{"compound": "(110) orthorhombic Sr2Au2Bi surface", "space_group": "Cmmm", "system": "9.0 Å film", "method": "HSE06", "calculated energy band gap [eV]": 0.00}
{"compound": "hexagonal Sc2InN", "space_group": "P63/mmc", "method": "BEEF-vdW", "calculated energy band gap [eV]": 0.00}
{"compound": "CsInBr2", "space_group": "C2/c", "system": "(001) surface, 16.7 Å film", "method": "HSE06", "calculated energy band gap [eV]": 2.96}
{"compound": "monoclinic Sb2SSeI2", "space_group": "Pm", "method": "HSE06+D3(BJ)", "calculated energy band gap [eV]": 1.39}
{"compound": "(110) tetragonal Zr5FeZn4 surface", "space_group": "P4/mmm", "system": "9.2 Å film", "method": "HSE06", "calculated energy band gap [eV]": 0.00}
{"compound": "MgNi5", "system": "(010)-oriented film, about 11 Å thick, with Au for the outermost Ni", "method": "HSE06", "calculated energy band gap [eV]": 0.00}
{"compound": "monoclinic Ta10BiSb", "space_group": "C2/m", "method": "HSE06", "calculated energy band gap [eV]": 0.00}
{"compound": "monoclinic ZrTaC", "space_group": "P2/m", "method": "r2SCAN", "calculated energy band gap [eV]": 0.00}